Calculated properties

optB86b-vdW on r2SCAN geometries predicts that dissolved Ag in TaSi2 [P6222] (rich limits set by the pure elements or spontaneous vacancies, ignoring other compounds) (remark: the same calculation in r2SCAN missed its lab check) has an equilibrium activation energy of diffusion by Si vacancies, from its most stable site (Ta-rich) of 2.08 eV and an equilibrium activation energy of diffusion by Si vacancies, from its most stable site (Si-rich) of 2.76 eV. optB86b-vdW on r2SCAN geometries gives Mg impurity in Si₂Ti [Fddd] (rich limits set by the pure elements or spontaneous vacancies, ignoring other compounds) (remark: the same calculation in r2SCAN missed its lab check) an equilibrium activation energy of diffusion by Si vacancies, from its most stable site (Ti-rich) of 2.31 eV and an equilibrium activation energy of diffusion by Si vacancies, from its most stable site (Si-rich) of 3.44 eV. r2SCAN predicts that dissolved Na in NiSi [Pnma] (rich limits set by the pure elements or spontaneous vacancies, ignoring other compounds) (remark: this method missed its lab check) has an equilibrium activation energy of diffusion by Si vacancies, from its most stable site (Ni-rich) of 2.17 eV and an equilibrium activation energy of diffusion by Si vacancies, from its most stable site (Si-rich) of 3.12 eV.